{"formula": "ordered Hf0.8Zr0.2Se2", "sg": "C2/m", "case": "isolated sheet, layer number N = 1", "xc": "r²SCAN+D3(BJ)", "remark": "doubtful", "CBM effective mass [m_e]": 0.40}
{"formula": "InAlPAs(11-20) slab", "sg": "R3m", "case": "slab thickness = 8.2 Å", "xc": "PET-OMat-S (machine-learned potential)", "surface energy [J m-2]": 0.52}
{"formula": "cubic SnTe", "case": "Al_Sn center, on 1 of 16 sublattice sites", "xc": "PBEsol", "unit cell dimension a [Å]": 6.258, "average of the 6 shortest interatomic distances from the doping site [Å]": 3.050, "ΔV/V (per-atom volumes) [%]": -0.938}
{"formula": "Al2NP", "sg": "Cm", "case": "Si_P center, -2.25% biaxial strain in the (10-10) plane (indexed on the ordered cell), 12.5% Si doping", "xc": "PBE", "unit cell dimension a [Å]": 6.180, "unit-cell edge length b [Å]": 3.411, "c-axis lattice parameter [Å]": 5.664, "average of the 4 shortest interatomic distances from the doping site [Å]": 2.329, "ΔV/V (per-atom volumes) [%]": 0.672}
{"formula": "ordered Ga0.5Al1.5O3", "sg": "R3", "case": "neutral V_Al center (site 2 of 3), supercell size: 40 atoms, reference: pure elements", "xc": "PBE", "formation energy [eV]": 11.59}
{"formula": "GeSi5N8", "sg": "Pm", "case": "C substituting for N (site 8 of 8), 1 in 24", "xc": "PBEsol", "calculated largest gap near EF [eV]": 2.989, "calculated E_LUMO − E_HOMO [eV]": 0.495}
{"formula": "AlIn2Ga9Se12", "sg": "P31m", "xc": "LDA", "calculated band gap Eg [eV]": 0.62}
{"formula": "rhombohedral B4C", "sg": "R-3m", "case": "neutral B vacancy (next to 5 B and 1 C), 30-atom cell", "xc": "PBEsol", "remark": "doubtful", "total spin moment per cell [Bohr magnetons]": 0.366, "maximum atom-resolved spin moment [Bohr magnetons]": 0.045}
{"formula": "SnSi3H", "case": "isolated sheet, F-terminated in place of the outermost H", "xc": "HSE03", "E_vac − E_CBM [eV]": 5.87}
{"formula": "Au3Ag3In2", "sg": "P2", "xc": "r2SCAN", "density of states within about 0.4 eV of the Fermi energy [states/eV per atom]": 0.278}
{"formula": "Ag(111) slab", "sg": "Fm-3m", "case": "slab thickness = 7.0 Å", "xc": "r²SCAN+SOC", "density of states within about 0.2 eV of the Fermi energy [states/eV per atom]": 0.286}
{"formula": "chalcopyrite CuGaSe2", "xc": "PBEsol", "unit cell dimension a [Å]": 5.590, "c-axis lattice parameter [Å]": 11.12, "observed": "a = 5.614, c = 11.022 Å (chalcopyrite, X-ray diffraction)"}
{"formula": "TiPtSi2", "case": "(010) film, about 11 Å thick (on the ordered crystal's own axes), with Ge for the outermost Si", "xc": "PBE", "density of states within about 0.2 eV of the Fermi energy [states/eV per atom]": 0.719}
{"formula": "Mg2PCl", "sg": "P-6m2", "xc": "MACE-MPA-0 (machine-learned potential)", "modulus of rigidity (Hill average) [GPa]": 15.43, "Hill Young's modulus EH [GPa]": 42.15, "elastic constant C11 [GPa]": 61.86, "elastic constant C12 [GPa]": 51.94, "elastic constant C13 [GPa]": 31.63, "elastic constant C33 [GPa]": 127.4}
{"formula": "ThSb2", "sg": "Cmme", "case": "Sn_Sb center (5-fold site), +1.5% biaxial strain in the (110) plane, 1/16 doping", "xc": "PBEsol", "ΔE_sub [eV]": 1.06}
{"formula": "ordered Si0.5Ge0.5(0001) slab", "sg": "R-3m", "case": "6.4 Å thick hydrogen-passivated film", "xc": "PBEsol", "E_vac − E_CBM [eV]": 3.33}
{"formula": "Sr2TiNbO6", "sg": "P4/mmm", "case": "neutral V_O center (next to 1 Nb and 1 Ti), supercell size: 30 atoms, reference: pure elements", "xc": "PBE", "remark": "doubtful: it includes the strain energy of another functional's geometry", "formation energy [eV]": 6.14}
{"formula": "LiInSe2", "sg": "Pna21", "case": "(010) surface, 12.8 Å film", "xc": "PBE", "ionization energy [eV]": 6.03}
{"formula": "In6PAs5", "sg": "P3m1", "xc": "HSE06", "calculated E_LUMO − E_HOMO [eV]": 0.519}
{"formula": "lautite (CuAsS)", "case": "(100) slab, slab thickness = 22.5 Å", "xc": "r2SCAN", "ionization energy [eV]": 4.37}
{"formula": "PtNiCu2", "sg": "Cm", "xc": "r2SCAN", "density of states within about 0.2 eV of the Fermi energy [states/eV per atom]": 0.750, "mean Fermi velocity ⟨vF⟩ [10⁵ m/s]": 3.211, "maximum atom-resolved spin moment [Bohr magnetons]": 0.610}
{"formula": "ferroelectric LiNbO3", "sg": "R3c", "case": "Pb substituting for Li, 1 in 8", "xc": "PBE", "ΔE_sub [eV]": 4.37}
{"formula": "GeO2", "case": "(101)-oriented film, film thickness ~7 Å", "xc": "LDA", "E_vac − E_CBM [eV]": 6.68}
{"formula": "K3Li3PAs", "sg": "R3m", "case": "S substituting for As, 1 in 4", "xc": "r2SCAN", "calculated largest gap near EF [eV]": 1.391, "calculated E_LUMO − E_HOMO [eV]": 0.000}
{"formula": "IrO2", "sg": "P42/mnm", "case": "(110) surface, 16.0 Å film", "xc": "RPBE", "workfunction [eV]": 5.98}
{"formula": "Li6VPO8", "sg": "Pm", "xc": "PBE+U", "remark": "doubtful: it includes the strain energy of another functional's geometry", "Li3VO4–Li3PO4 mixing energy (Pmn21 endmembers as reference) [meV/atom]": 2.688}
{"formula": "SiC(10-10) slab", "sg": "P6_3/mmc", "case": "slab thickness = 5.0 Å", "xc": "MACE-MPA-0 (machine-learned potential)", "surface energy [J m-2]": 1.57, "observed": "SiC (hexagonal, P63mc): mean surface energy = 3 J/m²"}
{"formula": "Nb2CN(11-20) slab", "sg": "R-3m", "case": "slab thickness = 4.7 Å", "xc": "PBE", "density of states within about 0.2 eV of the Fermi energy [states/eV per atom]": 0.602}
{"formula": "TaMoCN", "sg": "R3m", "case": "Ge_C center, on 1 of 7 sublattice sites", "xc": "PBEsol", "density of states within about 0.4 eV of the Fermi energy [states/eV per atom]": 0.394}
{"formula": "NbWS2Se2", "sg": "P3m1", "case": "Cr_W center, on 1 of 4 sublattice sites", "xc": "rev-vdW-DF2", "remark": "doubtful", "unit cell dimension a [Å]": 3.299, "c-axis lattice parameter [Å]": 12.52, "average of the 6 shortest interatomic distances from the doping site [Å]": 2.422, "ΔV/V (per-atom volumes) [%]": -1.025}
{"formula": "In4GaAlAs6", "sg": "P1", "case": "neutral Al_In center (site 3 of 4), 24 atoms per supercell", "xc": "PBEsol0", "calculated largest gap near EF [eV]": 1.636, "calculated E_LUMO − E_HOMO [eV]": 1.636}
{"formula": "AlB2-type MnB2", "case": "Cl_B center, on 1 of 16 sublattice sites", "xc": "LDA", "density of states within about 0.4 eV of the Fermi energy [states/eV per atom]": 0.470, "spin polarization ratio near the Fermi energy [%]": -4.97, "maximum atom-resolved spin moment [Bohr magnetons]": 2.472}